{"formula": "Pb7S5SeTe", "sg": "Imm2", "case": "neutral Te-on-Pb antisite (site 7 of 7), 28-atom cell", "xc": "hybrid DFT (HSE06)", "calculated maximum bandgap in the neighbourhood of the Fermi energy [eV]": 0.662, "calculated HOMO-LUMO energy gap ΔEHL [eV]": 0.662, "total magnetization of the cell [μB]": 0.000, "maximum site-projected spin moment [μB]": 0.000}
{"formula": "TiMo5Al2", "sg": "No. 115", "case": "neutral aluminum-on-titanium antisite defect, 32-atom cell, chemical potentials of the pure elements", "xc": "hybrid DFT (HSE06)", "remark": "doubtful: it includes the strain energy of another functional's geometry", "formation enthalpy [eV]": 1.10}
{"formula": "Hf4TaSe10", "sg": "No. 2", "case": "hafnium-site titanium (site 1 of 2), 1 of 8 replaced", "xc": "vdW-DF-cx", "near-Fermi-level density of states (DOS, window half-width ≈ 0.4 eV) [states/eV per atom]": 0.323}
{"formula": "Ti5V3N2", "sg": "No. 139", "xc": "hybrid DFT (HSE06)", "remark": "doubtful: the cell and its end members may not have kept one structure", "E_mix (ref. Ti4N and V4N, both Pm-3m) [meV per atom]": -46.99}
{"formula": "Co3Ag3Cu", "sg": "No. 160", "case": "(11-20) slab, 6.7 Å thick", "xc": "DFT-PBEsol", "net magnetization [μB per atom]": 0.74}
{"formula": "tetragonal SrCuO2", "case": "strontium-site sodium, 1 of 8 replaced", "xc": "r²SCAN+SOC", "near-Fermi-level density of states (DOS, window half-width ≈ 0.4 eV) [states/eV per atom]": 0.218}
{"formula": "BaVSn2F8", "sg": "P-1", "case": "(110) surface, 10.4 Å film", "xc": "DFT (r2SCAN)", "electron work function [eV]": 3.70}
{"formula": "Pd4CuAl3", "sg": "No. 123", "xc": "DFT (r2SCAN)", "average volume per atom [A^3/atom]": 13.9}
{"formula": "Ca6GaAu7", "sg": "No. 1", "case": "dopants far apart", "xc": "hybrid DFT (HSE06)", "remark": "doubtful: it includes the strain energy of another functional's geometry", "defect–defect interaction energy (negative if attractive) [eV]": -0.214}
{"formula": "Mg3Y4Sn", "sg": "No. 166", "xc": "DFT (r2SCAN)", "lattice parameter a [Å]": 5.335, "c-axis lattice parameter [Å]": 26.16}
{"formula": "Mg3MnN3", "sg": "Cmcm", "case": "O substituting for N (6-fold site), 1 in 12", "xc": "hybrid DFT (HSE06)", "substitution energy [eV]": -2.79}
{"formula": "AgCrTe2", "sg": "R-3m", "case": "(11-20) surface, 3.9 Å film", "xc": "r²SCAN+rVV10", "surface formation energy [J/m²]": 0.48}
{"formula": "Au6Ag", "sg": "P4/mmm", "case": "Ni substituting for Au (12-fold site), 1 in 24", "xc": "optB86b-vdW", "near-Fermi-level density of states (DOS, window half-width ≈ 0.4 eV) [states/eV per atom]": 0.386}
{"formula": "Ni3Ti-type TiPt3", "case": "platinum-site gallium (site 1 of 2), 1 of 24 replaced", "xc": "MACE-MPA-0 (machine-learned potential)", "substitution energy [eV]": 0.04}
{"formula": "ScRhZn4", "sg": "No. 216", "case": "neutral vacancy on the scandium sublattice, 24-atom cell, chemical potentials of the pure elements", "xc": "DFT (r2SCAN)", "formation enthalpy [eV]": 4.20}
{"formula": "InGa2AlP4", "sg": "No. 25", "case": "neutral vacancy on the aluminum sublattice, 32-atom host supercell", "xc": "DFT-PBEsol", "mean outward displacement of first-shell atoms from the defect site [Å]": -0.171, "max. displacement of host atoms [Å]": 0.218}
{"formula": "Zn6S3Se2Te", "sg": "No. 156", "case": "zinc-site lithium (site 4 of 6), 1 of 18 replaced", "xc": "DFT (r2SCAN)", "lattice parameter a [Å]": 3.938, "c-axis lattice parameter [Å]": 19.63, "avg. dopant–NN distance (4 neighbors) [Å]": 2.434, "relative change in volume per atom [%]": -0.248}
{"formula": "CaGeO3", "sg": "No. 15", "case": "(0 0 1) slab, 5.4 Å thick", "xc": "DFT-PBEsol", "calculated band gap Eg [eV]": 3.13}
{"formula": "In2GaN3", "sg": "No. 146", "case": "neutral vacancy on the indium sublattice (site 1 of 2), 24-atom host supercell", "xc": "DFT-PBEsol", "calculated HOMO-LUMO energy gap ΔEHL [eV]": 0.000}
{"formula": "Hf2ZrTiN2", "sg": "No. 38", "case": "neutral vacancy on the hafnium sublattice, 24-atom cell, chemical potentials of the pure elements", "xc": "SevenNet-l3i5 (machine-learned potential)", "formation enthalpy [eV]": 2.54}
{"formula": "TaW2Mo8", "sg": "C2/m", "case": "(100) surface, 11.2 Å film", "xc": "EAM (force field)", "surface formation energy [J/m²]": 2.94}
{"formula": "Pb8S3Se3Te2", "sg": "Pm", "case": "neutral Pb vacancy (site 3 of 8), 32-atom cell", "xc": "DFT-PBEsol", "calculated maximum bandgap in the neighbourhood of the Fermi energy [eV]": 0.365, "calculated HOMO-LUMO energy gap ΔEHL [eV]": 0.000}
{"formula": "Cd5S2Se3", "sg": "No. 44", "case": "(1 0 0) slab, 4.2 Å thick", "xc": "hybrid DFT (HSE06)", "surface formation energy [J/m²]": 0.27}
{"formula": "RbLiCdS2", "sg": "No. 12", "case": "(0 1 0) slab, 4.2 Å thick", "xc": "DFT-PBEsol", "ionization energy [eV]": 4.89}